First-principles data

At the DD-r2SCAN level, a complex of a hydrogen interstitial defect and silicon-site vanadium in 4H-SiC (in its lowest form at each charge) (remark: not checked against measurements) shows a relaxation volume (charge +2, Fermi level at the valence band top) of 6.6 Å³, a relaxation volume (charge +2, Fermi level at the conduction band bottom) of 7.6 Å³, a slope of the formation energy with tensile biaxial strain in the (001) plane (charge +2, Fermi level at the valence band top) of -260 meV/% and a slope of the formation energy with tensile strain under uniaxial stress along [100] (charge +2, Fermi level at the valence band top) of -104 meV/%.

At the HSE06 level, a complex of an oxygen vacancy defect and aluminum-site hafnium (VO–HfAl) in rhombohedral perovskite LaAlO3 (in its lowest form at each charge) (remark: rough, as the host's stress is far from linear; not checked against measurements) shows a relaxation volume (charge -1, Fermi level at the valence band top) of 13.5 Å³ and a relaxation volume (charge -1, Fermi level at the conduction band bottom) of 15.0 Å³.

According to DD-r2SCAN, a complex of oxygen-site nitrogen and oxygen-site nitrogen (NO–NO) in baddeleyite-type HfO2 (in its lowest form at each charge) (remark: the spin is unsure; not checked against measurements) has a relaxation volume (charge +2, Fermi level at the valence band top) of 3.7 Å³ and a relaxation volume (charge +2, Fermi level at the conduction band bottom) of 6.2 Å³.

At the HSE06 level, a complex of gallium-site calcium and oxygen-site carbon (CaGa–CO) in beta-Ga2O3 (C2/m) (in its lowest form at each charge) (remark: not checked against measurements) shows a relaxation volume (charge 0) of 14.2 Å³.